First-principles data

Task: estimate the r²SCAN result for monoclinic SnTaNbS$_4$O$_2$ in No. 8.
Answer: mean nearest-neighbour distance of O 2.017 angstrom and mean nearest-neighbour distance of S 2.316 angstrom

Q: What does r²SCAN give for monoclinic MgV$_2$O$_6$ in No. 12?
A: The mean nearest-neighbour distance of O is 1.718 angstrom.

Task: estimate the r²SCAN result for monoclinic W$_2$S$_3$O$_3$ in No. 12.
Answer: mean nearest-neighbour distance of O 1.901 angstrom and mean nearest-neighbour distance of S 2.183 angstrom